Calculated properties

Q: What does r2SCAN meta-GGA give for tetragonal Sn<sub>2</sub>Ir<sub>2</sub>La in #139?
A: The volume-normalized absorption cross section of a small nanosphere in water (400–700 nm) is 16 μm²/μm³ and the volume-normalized absorption cross section of a small nanosphere in water (700–1350 nm) is 9.2 μm²/μm³.

Q: What does r2SCAN meta-GGA give for orthorhombic Mo<sub>6</sub>W<sub>5</sub>Zr in #71?
A: The volume-normalized absorption cross section of a small nanosphere in water (400–700 nm) is 10 μm²/μm³ and the volume-normalized absorption cross section of a small nanosphere in water (700–1350 nm) is 4.1 μm²/μm³.